According to r2SCAN+U+rVV10, VLiI4 in P-1, No. 2 has an electron effective mass m* of 3.90 mₑ.
According to r²SCAN, davanite (TiK2Si6O15) has an electron effective mass m* of 46.00 mₑ.
At the r2SCAN+U level, WTiZn2O6 in R3, No. 146 shows an electron effective mass m* of 2.20 mₑ.
At the r2SCAN+U+rVV10 level, MoC3OS2Cl7 in Pc, No. 7 shows an electron effective mass m* of 5.60 mₑ.
According to r2SCAN+rVV10, ZnC4N4H2S6 in Pbcn, No. 60 has an electron effective mass m* of 2.30 mₑ.
According to r²SCAN, RuHfLi4O6 in C2, No. 5 has an electron effective mass m* of 4.00 mₑ.
According to r²SCAN, Al5As3Se3 in Pmm2, No. 25 has an electron effective mass m* of 0.39 mₑ.
According to r2SCAN+rVV10, Pt2CoRb2Se4 in C2/m, No. 12 has an electron effective mass m* of 1.50 mₑ.
At the r²SCAN level, RaBPO5 in P3_221, No. 154 shows an electron effective mass m* of 0.44 mₑ.
At the r²SCAN level, GaMgF5 in P2_12_12_1, No. 19 shows an electron effective mass m* of 0.59 mₑ.
At the r²SCAN level, Sr2Ag2NpS5 in C2/m shows an electron effective mass m* of 11.00 mₑ.
According to r2SCAN+rVV10, IrY6I10 in P-1, No. 2 has an electron effective mass m* of 9.70 mₑ.
According to r²SCAN, K2Rh2GeO6 in C2/m has an electron effective mass m* of 3.40 mₑ.
According to r²SCAN, RhFr3H6 in Fm-3m, No. 225 has an electron effective mass m* of 0.56 mₑ.
According to r²SCAN, Ga2NiSe4 in P1, No. 1 has an electron effective mass m* of 7.80 mₑ.
At the r²SCAN level, Cr2NdRbO8 in P-3m1, No. 164 shows an electron effective mass m* of 2.20 mₑ.
According to r2SCAN+U, Mn3Fe2Sb(PO4)6 in P1 has an electron effective mass m* of 1.50 mₑ.
According to r2SCAN+rVV10, C12H14O4S in P21 has an electron effective mass m* of 2.90 mₑ.
At the r²SCAN level, NpFr2O4 in I4/mmm, No. 139 shows an electron effective mass m* of 2.30 mₑ.
At the r2SCAN+rVV10 level, Hg2MgSe2S in Cmc2_1, No. 36 shows an electron effective mass m* of 0.11 mₑ.
According to r²SCAN, double perovskite YBa2SbO6 has an electron effective mass m* of 0.44 mₑ.
According to r2SCAN+rVV10, UCu2Cs2S4 in C2/m, No. 12 has an electron effective mass m* of 9.80 mₑ.
At the r2SCAN+U level, V4Co3CaO12 in P1, No. 1 shows an electron effective mass m* of 7.20 mₑ.
At the r²SCAN level, U3MgNa4N8 in R-3m, No. 166 shows an electron effective mass m* of 4.20 mₑ.
According to r2SCAN+rVV10, UY3Tl4Te8 in R-3m, No. 166 has an electron effective mass m* of 0.84 mₑ.
According to r2SCAN+rVV10, AlCsP2SeS6 in C2, No. 5 has an electron effective mass m* of 1.50 mₑ.
According to r²SCAN, La2MgHfO6 in P21/c has an electron effective mass m* of 4.30 mₑ.
At the r2SCAN+rVV10 level, Ga2BaI4 in C2/m, No. 12 shows an electron effective mass m* of 0.49 mₑ.
According to r2SCAN+rVV10, RuCsS2 in C2/m, No. 12 has an electron effective mass m* of 3.50 mₑ.
At the r²SCAN level, La3CrWO6S3 in P63/m shows an electron effective mass m* of 9.40 mₑ.
According to r²SCAN, SrEuCN2Br2 in Cm, No. 8 has an electron effective mass m* of 0.51 mₑ.
According to r²SCAN, IrBiTe in P2_13, No. 198 has an electron effective mass m* of 0.30 mₑ.